compound & space group & method & remark & average altermagnetic spin splitting (HSE06) [eV] \\
\hline
MnScO$_3$ & Cc, #9 & a test of r²SCAN's magnetic order (no splitting calculated) & not an altermagnet & 0.000 \\
FeO & I4$_1$/acd, #142 & HSE06 hybrid DFT & - & 0.476 \\
Cr$_3$Nb$_2$WO$_{12}$ & I4$_1$md, #109 & a test of r²SCAN+U's magnetic order (no splitting calculated) & - & 0.000 \\
Cr2Nb3WO12 & I41md & a test of r²SCAN+U's magnetic order (no splitting calculated) & - & 0.000 \\
Ag$_2$Cu$_2$O$_3$ & I4$_1$/amd, #141 & a test of r²SCAN+U's magnetic order (no splitting calculated) & not an altermagnet & 0.000 \\
Ni$_2$AuF$_6$ & P2$_1$/c, #14 & HSE06 hybrid DFT & - & 0.028 \\
CaCu$_2$(BO$_3$)$_2$ & I$\bar{4}$2m, #121 & HSE06 hybrid DFT & - & 0.007 \\
NiTeO$_4$ & Pnc2, #30 & HSE06 hybrid DFT & - & 0.037 \\
Fe$_2$O(AsO$_4$) & C2/m, #12 & a test of r²SCAN+U's magnetic order (no splitting calculated) & not an altermagnet & 0.000 \\
Sr$_2$N$_3$H & I4$_1$md, #109 & HSE06 hybrid DFT & - & 0.077 \\
MgMn$_2$Se$_3$ & P6$_3$/mcm, #193 & HSE06 hybrid DFT & - & 0.175 \\
CoTiO$_3$F & Cc, #9 & HSE06 hybrid DFT & - & 0.077 \\
Mg$_4$Ni$_2$GeO$_8$ & I4/mmm, #139 & HSE06 hybrid DFT & - & 0.064 \\
InOsO$_4$ & I4$_1$md, #109 & HSE06 hybrid DFT & - & 0.122 \\
Cu$_2$O(SO$_4$) & Fddd, #70 & a study of an altermagnet's splitting in HSE06 (with r²SCAN+U's k-mesh correction) & from a coarse k-mesh & 0.077 \\
Cu$_6$InO$_8$ & Fm$\bar{3}$m, #225 & a test of r²SCAN+U's magnetic order (no splitting calculated) & not an altermagnet & 0.000 \\
Fe$_2$VO$_5$ & C2/c, #15 & HSE06 hybrid DFT & - & 0.281 \\
Fe$_2$V$_2$O$_7$ & Fdd2, #43 & HSE06 hybrid DFT & - & 0.083 \\
CuBO$_3$ & R$\bar{3}$c, #167 & HSE06 hybrid DFT & - & 0.050 \\
Cr$_2$(OH)$_3$Cl$_3$ & Cm, #8 & a test of r²SCAN+U's magnetic order (no splitting calculated) & not an altermagnet & 0.000 \\
NiV$_2$O$_5$ & C2/c, #15 & a test of r²SCAN+U's magnetic order (no splitting calculated) & not an altermagnet & 0.000 \\
Cu3O4 & P21/c & a test of r²SCAN's magnetic order (no splitting calculated) & - & 0.000 \\
FeMoO3 & R3c & HSE06 hybrid DFT & - & 0.031 \\
Mo2O5 & C2/c & HSE06 hybrid DFT & - & 0.291 \\